Calculated properties

With r²SCAN+rVV10, we obtain for tetragonal AlGaAs2 (100) [zincblende (110)] on tetragonal ZnSnAs2 (110) (remark: not checked against measurements) a valence band offset Ev(AlGaAs2) − Ev(ZnSnAs2) of -0.41 eV and a conduction band offset Ec(AlGaAs2) − Ec(ZnSnAs2) of 0.69 eV.

Calculations on Pm-3m NdCd(100) on P4/nmm WO3(001) with r²SCAN+rVV10 with HSE06 band edges (remark: this method failed a lab check: a barrier's change between two metals on one substrate; 4f levels left out) yield an electron barrier height of -1.00 eV and a hole barrier height of 2.66 eV.

Calculations on Cl as an interstitial at the interface of C49-TiSi2(010) on Si0.5Ge0.5(001) (1.62×10¹⁴ per cm²) with DFT (r2SCAN) (remark: the Fermi level reaches a band edge; a lone dopant may differ; an idealized interface; this method failed its lab check) yield a change in electron barrier height upon doping of 0.16 eV.

Calculations on a film of InSe (0001) (P6_3/mmc) on trigonal MgBe2N2 (0001) with r²SCAN+rVV10 yield a work per unit area to separate the interface into two free surfaces of 0.32 J/m2, a shortest film–substrate distance of 3.03 Å and an interface dipole Δ of 0.02 eV.

Calculations on a film of orthorhombic CaBr2 (100) on monoclinic Ba3As14 (011) with r²SCAN+rVV10 yield a work per unit area to separate the interface into two free surfaces of 0.31 J/m2, a shortest film–substrate distance of 3.13 Å and an interface dipole Δ of 0.99 eV.

With r²SCAN+rVV10, we obtain for a film of hexagonal Zr (0001) on cubic BaO (100) (remark: this method failed a lab check: work of separation) a work per unit area to separate the interface into two free surfaces of 1.35 J/m2.

With r²SCAN+rVV10, we obtain for Ag(111) on Ca-ended CaSnO3(010) (orthorhombic perovskite structure) (remark: this method failed a lab check: a work of adhesion's change between two substrates) a reversible work per unit area to separate the interface into two free surfaces of 0.75 J/m2, a work of adhesion (limited to the metal's work of cohesion) of 0.75 J/m2 and a contact angle θ of 113 degrees.

Calculations on the Y5Sn3/c-BN (110) interface with r²SCAN with HSE06 band edges (remark: this method failed its lab check) yield an electron barrier height of 2.50 eV and a hole barrier height of 3.28 eV.

With r²SCAN+rVV10, we obtain for the Mo (110)/YAlO3 (100) interface a vertical distance across the interface of 1.86 Å.

With HSE06+SOC, we obtain for In0.875Ga0.125Sb/In0.875Al0.125Sb on InSb(001) (remark: a layer has next to no gap) a conduction band offset Ec(In0.875Al0.125Sb) − Ec(In0.875Ga0.125Sb) of 0.197 eV, a valence band offset Ev(In0.875Ga0.125Sb) − Ev(In0.875Al0.125Sb) of 0.061 eV, a calculated Eg(In0.875Ga0.125Sb) of -0.024 eV and a calculated Eg(In0.875Al0.125Sb) of 0.234 eV.

Calculations on Pmmn Cu3Al(100) on P-3m1 La2O3(0001) with r²SCAN+rVV10 yield a shortest film–substrate distance of 1.83 Å and an interface dipole Δ of 1.81 eV.

With DFT (r2SCAN), we obtain for a 4H-SiC channel with an a-LaO1.29N0.14 dielectric (remark: a learned potential made the glass) a density of the insulating layer of 6.147 g/cm³ and an insulator ε∞ of 4.568.

Calculations on the Ag (111)–BiOI monolayer interface with r²SCAN+rVV10 yield an unrelaxed work of separation W_sep of 0.459 J/m2, an out-of-plane spacing between the 2D layer and the electrode of 2.988 Å, a work function Φ of the contact of 4.447 eV and a change in E_vac after adding the 2D layer of -0.252 eV.

Calculations on the Mo (110)–WSi2N4 monolayer interface with r²SCAN+rVV10 yield an unrelaxed work of separation W_sep of 0.850 J/m2, an out-of-plane spacing between the 2D layer and the electrode of 2.405 Å, a work function Φ of the contact of 4.854 eV and a change in E_vac after adding the 2D layer of -1.687 eV.

Calculations on a film of B2 VTc (100) on chalcopyrite AgInTe2 (001) with r²SCAN+rVV10 yield a shortest film–substrate distance of 2.63 Å and an interface dipole Δ of -1.33 eV.

With r²SCAN with HSE06 band edges, we obtain for the largely disordered HfSr/a-ZrO2 interface (remark: a learned potential made the glass; doubtful) a hole barrier height of 4.414 eV.

Calculations on the largely disordered Au3Ca/a-Al2O3 interface, with 2 interfacial O atoms per nm² with DFT (r2SCAN) (remark: a learned potential made the glass) yield a workfunction of the detached gate metal of 3.237 eV and an unrelaxed work of separation of 2.170 J/m2.

With r²SCAN with HSE06 band edges, we obtain for the Ni2In/AlGaN2 (000-1) interface (remark: this method failed its lab check) an electron barrier height of 2.59 eV and a hole barrier height of 1.59 eV.

With r²SCAN+rVV10, we obtain for a film of fcc Au (100) on cubic RuSi (100) a shortest film–substrate distance of 2.40 Å and an interface dipole Δ of 0.46 eV.

Calculations on F-43m AgI(110) on I41/amd HfSiO4(101) with r²SCAN+rVV10 with HSE06 band edges yield a valence band offset Ev(AgI) − Ev(HfSiO4) of 1.80 eV and a conduction band offset Ec(AgI) − Ec(HfSiO4) of -3.22 eV.

With r²SCAN+rVV10, we obtain for a film of rutile RuO2 (101) on hexagonal Ti2AlC (0001) a work per unit area to separate the interface into two free surfaces of 5.88 J/m2, a shortest film–substrate distance of 1.90 Å and a work function difference (RuO2 minus Ti2AlC) of 0.49 eV.

Calculations on the Cu (111)/diamond-structured C (001) interface with r²SCAN+rVV10 (remark: this method failed its lab check) yield a reversible work per unit area to separate the interface into two free surfaces of 2.74 J/m2, a work of adhesion (limited to the metal's work of cohesion) of 2.74 J/m2 and a contact angle θ of 61 degrees. Experiment gives Cu on C (diamond) a work of adhesion of 0.23 J/m² (liquid metal, contact angle).

With r²SCAN+rVV10 with HSE06 band edges, we obtain for B2 TbMg (110) on a monoclinic Y2SiO5 (20-1) substrate (remark: this method failed a lab check: a barrier's change between two metals on one substrate; 4f levels left out) an electron barrier height of 1.35 eV and a hole barrier height of 5.21 eV.

With DFT (r2SCAN), we obtain for the YS/N-terminated diamond (111) interface a specific interfacial energy of 3.44 J/m2.